Simulation summary

crystal, space group, system, functional, remark, result
Ta2Pt2In, I4/mmm, -, BEEF-vdW, -, DOS within ~0.2 eV of EF 0.440 states/eV per atom
VHf2NbC4, "Cmmm, no. 65", fixed VTa2NbC4 cell, r2SCAN meta-GGA, -, DOS within ~0.2 eV of EF 0.361 states/eV per atom
CuInGe, F-43m, -, LAK, -, DOS within ~0.2 eV of EF 0.199 states/eV per atom; mean magnitude of the group velocity on the Fermi surface 8.784 10⁵ m/s
Mg4Pt3AuGa2, "C2, no. 5", "(001) plane strained biaxially by +3%, remaining dimensions unchanged", HSE06 hybrid DFT, -, "DOS within ~0.2 eV of EF 0.264 states/eV per atom; strain energy per atom 22.31 meV atom⁻¹; average in-plane normal stress (+ tensile, − compressive) 6.205 GPa"
TiVS2Se2, "P-3m1, no. 164", -, revTPSS, -, DOS within ~0.2 eV of EF 0.357 states/eV per atom; spin polarization near the Fermi level 15.59 %; max. atomic spin moment ms 0.940 Bohr magnetons
BaAlGaSn2, "I-4m2, no. 119", -, r2SCAN meta-GGA, -, DOS within ~0.2 eV of EF 0.379 states/eV per atom; orientationally averaged unscreened plasma frequency 4.696 eV; unscreened plasma energy in the basal plane 4.894 eV; intraband plasma frequency ωp (E ∥ c) 4.273 eV; direction-averaged ρλ 18.64 10⁻¹⁶ Ω m²; ab-plane ρ × λ 17.89 10⁻¹⁶ Ω m²
NiAgGaAl, "F-43m, no. 216", -, r2SCAN+rVV10, -, DOS within ~0.2 eV of EF 0.231 states/eV per atom; mean magnitude of the group velocity on the Fermi surface 11.02 10⁵ m/s
La3ZnIn2, "P4/mmm, no. 123", -, MS-B86bl, -, DOS within ~0.2 eV of EF 0.847 states/eV per atom
ordered Ga0.5Al1.5NAs, "P3m1, no. 156", -, HISS, -, DOS within ~0.2 eV of EF 0.051 states/eV per atom
damiaoite (PtIn2), -, shear strain of +3% between the [110] and [001] directions, DFT-LDA, -, DOS within ~0.2 eV of EF 0.371 states/eV per atom; mean magnitude of the group velocity on the Fermi surface 11.46 10⁵ m/s; strain energy per atom 1.803 meV atom⁻¹; τ 0.914 GPa
Ti3TaSn2, "P-3m1, no. 164", -, GGA-PBEsol, -, DOS within ~0.2 eV of EF 0.748 states/eV per atom; arithmetic mean of the Voigt and Reuss shear moduli 56.01 GPa; Hill-averaged Young's modulus 148.1 GPa; single-crystal elastic constant C11 220.2 GPa; single-crystal elastic constant C12 115.0 GPa; single-crystal elastic constant C13 82.49 GPa
CaAg4P2, "Cmmm, no. 65", +1.6% biaxial strain parallel to (001), r2SCAN meta-GGA, -, "DOS within ~0.2 eV of EF 0.250 states/eV per atom; strain energy per atom 3.630 meV atom⁻¹; average in-plane normal stress (+ tensile, − compressive) 1.889 GPa"
Ca2PtNiGe2, "P-4m2, no. 115", -, r2SCAN+rVV10, -, DOS within ~0.2 eV of EF 0.671 states/eV per atom
ZrNi2Si2, "I4/mmm, no. 139", +1.2% biaxial strain parallel to (001), HSE06 hybrid DFT, -, "DOS within ~0.2 eV of EF 0.346 states/eV per atom; strain energy per atom 2.446 meV atom⁻¹; average in-plane normal stress (+ tensile, − compressive) 2.480 GPa"
ordered Nb0.5Ta0.5, "Cmmm, no. 65", fixed NbMo cell, r2SCAN meta-GGA, -, DOS within ~0.2 eV of EF 1.252 states/eV per atom; mean magnitude of the group velocity on the Fermi surface 5.890 10⁵ m/s; orientationally averaged unscreened plasma frequency 9.390 eV; direction-averaged ρλ 4.015 10⁻¹⁶ Ω m²
AlZrSiN, P63mc, on the lattice of AlTiSiN, GGA-PBEsol, "doubtful: the average over energy may be far from the value at the Fermi level itself, and can even change the other way", DOS within ~0.2 eV of EF 0.528 states/eV per atom